DFT results

Task: estimate the DFT-PBE result for an atomically thin sheet of TiHfSi$_{2}$Te$_{8}$.
Answer: mean distance to the nearest neighbour 2.689 Å, height between the outermost atoms 7.233 Å, lattice constant a 3.939 Å, lattice constant b 10.83 Å and mean distance from Si to its 4 nearest neighbours 2.660 Å

Task: estimate the DFT-r2SCAN result for the (11-20) surface plane of CdPbSSe (R3m) (d$_{slab}$ = 4.0 Å).
Answer: ionization energy 5.34 eV

Q: What does DFT-PBE give for CoTiLiNaO$_{4}$ (Cm) (remark: doubtful: the gap is so narrow that the bands may be inverted)?
A: The electron effective mass is 2.51 electron masses.

Q: What does DFT-PBE give for iron on the nickel site in Co$_{2}$NiSiGe (P-6m2) (at a (0001) biaxial strain of +1.5% (ordered structure's axes), site fraction 1/6)?
A: The substitution energy is 0.33 eV.